{"compound": "LaAgMgFeO6", "space_group": "Pc", "method": "r²SCAN+U", "mean spins with what they induce (Fe) [μB]": 4}
{"compound": "RhInGa2", "space_group": "Cmcm", "method": "r²SCAN", "absorption of a small sphere in water (400 to 700 nm) [μm²/μm³]": 11, "absorption of a small sphere in water (700 to 1350 nm) [μm²/μm³]": 4.5}
{"compound": "Y2Pt9Bi", "space_group": "P4/mmm", "method": "r²SCAN", "elastic constant (C11) [GPa]": 246, "elastic constant (C12) [GPa]": 158, "elastic constant (C13) [GPa]": 156, "elastic constant (C33) [GPa]": 240, "elastic constant (C44) [GPa]": 68.5, "elastic constant (C66) [GPa]": 80.4}
{"compound": "Li6UTi2N6", "space_group": "P-31m", "method": "r²SCAN", "nearest neighbours (Li–N) [Å]": 1.99, "nearest neighbours (Ti–N) [Å]": 2.19, "nearest neighbours (U–N) [Å]": 2.23}